Simulation summary

B3LYP gives a neutral vacant germanium site (Vac_Ge) in β-germanium nitride (28-atom cell) (remark: doubtful) a computed widest gap near the Fermi level of 1.639 eV.
DFT (PBEsol) gives a neutral vacant oxygen site (Vac_O) (next to 1 Mo) in MoWO₆ [P4mm] (under -1.6% of biaxial strain in the (001) plane, 32-atom cell) a computed widest gap near the Fermi level of 0.343 eV and a computed gap between filled and empty levels of 0.000 eV.
DFT-LDA predicts that a neutral tellurium-on-germanium antisite (Te_Ge) (6-fold site) in Ge₂STe [R3m] (28-atom cell) has a computed widest gap near the Fermi level of 0.254 eV and a computed gap between filled and empty levels of 0.000 eV.
HSE06+D3(BJ) predicts that a neutral Hg-on-Te antisite in Hg2ZnTeS2 [Cm] (30-atom cell) has a computed widest gap near the Fermi level of 1.087 eV and a computed gap between filled and empty levels of 0.000 eV.
HSE06 hybrid DFT predicts that a 2D sheet of Bi₂Sb₂SeTe₅ has a computed widest gap near the Fermi level of 1.085 eV and a computed gap between filled and empty levels of 1.085 eV.
optB88-vdW predicts that Cd3SeTe2 [I-4m2] has a computed widest gap near the Fermi level of 0.635 eV and a computed gap between filled and empty levels of 0.635 eV.
HSE06 hybrid DFT gives a neutral O interstitial in InGa2As3 [Pm] (24-atom cell) a computed widest gap near the Fermi level of 0.927 eV and a computed gap between filled and empty levels of 0.927 eV.
HSE06 hybrid DFT predicts that silicon-site aluminum (Al_Si) (site 2 of 2) in HfSiC₂ [P3m1] (1 in 8) has a computed widest gap near the Fermi level of 0.990 eV, a computed gap between filled and empty levels of 0.270 eV, a net spin moment of the cell of 1 μB and a largest spin moment on one atom of 0.204 μB.
DFT (PBE) gives neutral interstitial copper (Cuᵢ) in CuPt-ordered Ga₂PAs (28-atom cell) a computed widest gap near the Fermi level of 0.810 eV and a computed gap between filled and empty levels of 0.000 eV. Measurements on undoped GaP0.5As0.5 (alloy, F-43m) find a band gap of 2.05 eV.
HSE06 hybrid DFT predicts that a neutral Br vacancy in CsCaBr3 [P63/mmc] (30-atom cell) has a computed widest gap near the Fermi level of 3.821 eV, a computed gap between filled and empty levels of 1.070 eV, a net spin moment of the cell of 1 μB and a largest spin moment on one atom of 0.061 μB.
HSE06@PBE predicts that a neutral vacant oxygen site (Vac_O) (site 1 of 4) in HZO [Pc] (24-atom cell) has a computed widest gap near the Fermi level of 3.862 eV and a computed gap between filled and empty levels of 1.619 eV.
r2SCAN meta-GGA gives a neutral native oxygen interstitial (Oᵢ) in SnHf₂GeO₈ [Immm] (36-atom cell) a computed widest gap near the Fermi level of 3.078 eV and a computed gap between filled and empty levels of 3.078 eV.
r2SCAN meta-GGA gives a neutral vacant phosphorus site (Vac_P) (site 2 of 4) in Al₂GaP₂As [P1] (24-atom cell) (remark: doubtful: the moment doesn't fit the electron count, so bands are partly filled on this k-mesh) a computed widest gap near the Fermi level of 0.228 eV and a computed gap between filled and empty levels of 0.000 eV.
GFN1-xTB (tight binding) predicts that O substituting for N (site 1 of 2) in beta-Si3N4 [P63/m] (3.12% O) has a computed widest gap near the Fermi level of 4.241 eV and a computed gap between filled and empty levels of 0.000 eV. Experiment gives undoped Si3N4 (amorphous) a band gap of 5.0 eV (298 K).
RPBE gives TiSi₂O₆ [C2] a computed widest gap near the Fermi level of 4.167 eV and a computed gap between filled and empty levels of 4.167 eV.
HSE06@PBE gives 2H-SnS2 [P-3m1] (under +1.6% of biaxial strain in the (0001) plane) a computed widest gap near the Fermi level of 1.884 eV and a computed gap between filled and empty levels of 1.884 eV. In experiments on unstrained SnS2 (P-3m1), the band gap is 2.2 eV (298 K, direct).
TPSS gives a neutral germanium-on-tin antisite (Ge_Sn) in SnGeSiN₄ [Cm] (28-atom cell) a computed widest gap near the Fermi level of 1.148 eV and a computed gap between filled and empty levels of 1.148 eV.
HSE06 hybrid DFT predicts that a neutral Cl vacancy (7-fold site) in CsKCl2 [P21/m] (32-atom cell) has a computed widest gap near the Fermi level of 4.762 eV, a computed gap between filled and empty levels of 0.303 eV, a net spin moment of the cell of 1 μB and a largest spin moment on one atom of 0.023 μB.
HSEsol predicts that N substituting for O (next to 2 Ti) in Pb2ZrTiO6 [Pmm2] (1 in 24) has a computed widest gap near the Fermi level of 1.645 eV, a computed gap between filled and empty levels of 1.374 eV, a net spin moment of the cell of 1 μB and a largest spin moment on one atom of 0.606 μB.
HSE06 hybrid DFT gives Bi substituting for Ti in HfZr2TiO8 [Pm] (1 in 4) a computed widest gap near the Fermi level of 2.407 eV, a computed gap between filled and empty levels of 0.677 eV and a largest spin moment on one atom of 0.223 μB.
DFT-LDA predicts that Sn substituting for Sc in Ge2Sc2Te5 [P-3m1] (1 in 8) has a computed widest gap near the Fermi level of 0.657 eV and a computed gap between filled and empty levels of 0.000 eV.
vdW-DF-cx predicts that Ge₃Si [P6̄m2] has a computed widest gap near the Fermi level of 0.307 eV and a computed gap between filled and empty levels of 0.307 eV.
r2SCAN meta-GGA predicts that Pb substituting for Sn in vacancy-ordered double perovskite Rb2SnBr6 [Fm-3m] (1 in 4) has a computed widest gap near the Fermi level of 2.366 eV and a computed gap between filled and empty levels of 1.061 eV.
HSE03 gives hafnium-site silver (Ag_Hf) in Hf₂TiO₆ [C222] (25% Ag) a computed widest gap near the Fermi level of 2.502 eV, a computed gap between filled and empty levels of 0.375 eV, a net spin moment of the cell of 1 μB and a largest spin moment on one atom of 0.315 μB.